Simulation summary

formula, system, method, remark, "d33,eff of a clamped film along the film normal [pm/V]"
polar orthorhombic (Pca21) HfO2 with Gd on 12.5% of the cation sites and compensating vacancies on 3.12% of the O sites, "(111) film at -2% biaxial strain, one quasi-random Hf28Gd4O62 cell, single domain, axis 1 the long one and 3 along the polarization as counted from fluorite", GGA-PBEsol, not checked against measurements, -2.40
polar orthorhombic (Pca21) HfO2 with Ti on 6.25% of the cation sites, "(001) film at -3% biaxial strain, one quasi-random Hf30Ti2O64 cell, single domain, axis 1 the long one and 3 along the polarization as counted from fluorite", DFT-LDA, not checked against measurements, -1.12